Simulation summary

Formula  Symmetry  Case  Theory  Remark  Result
fergusonite yttrium orthotantalate  #15  Ca atom occupying a Ta lattice site, site fraction 1/4  DFT (r2SCAN)  -  lattice parameter along the a axis 7.264 angstrom; b lattice parameter 11.02 angstrom; lattice parameter c 5.268 angstrom; ⟨d_NN⟩ (dopant site, 4-fold coordination) 2.272 angstrom; change in cell volume per atom 3.712 %
Ba2Ti6O13  #12  Lu atom occupying a Ti lattice site (site 3 of 3), site fraction 1/12  HSE12  -  average DOS within approximately ±0.4 eV of the Fermi level 0.074 states/eV per atom
Sc3ZnGa3Ge2  #189  -  PET-OMat-S (machine-learned potential)  without LO-TO splitting  maximum zone-center phonon frequency (no LO-TO splitting) 230 1/cm
La2RuPd  Fm-3m  (110) surface, 12.6 Å film  DFT (r2SCAN)  -  surface energy σ 0.9 J/m2
Hf2WSi3C6  #156  neutral C on the Si site (site 2 of 3), 36-atom supercell, elemental reference states  MS2  doubtful: it includes the strain energy of another functional's geometry  defect formation enthalpy ΔH_f 4.9 eV
delta-Pd2Al3  -  Lu atom occupying a Pd lattice site, site fraction 1/12  r2SCAN+SOC  -  average DOS within approximately ±0.4 eV of the Fermi level 0.225 states/eV per atom
BaAg10Zn2  #2  neutral Zn-site vacancy, 26-atom supercell, elemental reference states  DFT (r2SCAN)  -  defect formation enthalpy ΔH_f 0.9 eV
Sr2Ti2Bi2OF2 (100) surface  #139  film 4.1 angstroms in thickness  DFT (PBEsol)  -  E_vac − E_VBM 3.3 eV
AlCu  -  (010) film, about 8 Å thick (on the ordered crystal's own axes)  hybrid DFT (HSE06)  doubtful  average DOS within approximately ±0.2 eV of the Fermi level 0.298 states/eV per atom
chalcopyrite zinc tin nitride (110) surface  -  film 8.4 angstroms in thickness  hybrid DFT (HSE06)  -  calculated smallest direct gap 1.465 eV
TaNbW2  Pmmm  -  DFT (PBEsol)  -  average DOS within approximately ±0.4 eV of the Fermi level 0.723 states/eV per atom
AuGa  #62  Pt atom occupying an Au lattice site, site fraction 1/16  DFT (r2SCAN)  -  substitution energy -1.1 eV
AuAsTe  Cm  (010) surface, 10.0 Å film  DFT (PBEsol)  -  nearest-neighbor distance averaged over all atoms 2.580 angstrom; film thickness (nucleus to nucleus) 8.698 angstrom; minimum atomic pair distance r_min 2.508 angstrom
Zn4SSe3 (010) surface  #8  film 9.8 angstroms in thickness  r2SCAN+D4+SOC  doubtful: it includes the strain energy of another functional's geometry  surface energy σ 0.5 J/m2
Y2Hf2N3 (001) surface  #12  film 5.5 angstroms in thickness  hybrid DFT (HSE06)  doubtful: it includes the strain energy of another functional's geometry  surface energy σ 1.9 J/m2
MgBe2Se3 (010) surface  #9  film 17.3 angstroms in thickness  hybrid DFT (HSE06)  -  calculated smallest direct gap 3.703 eV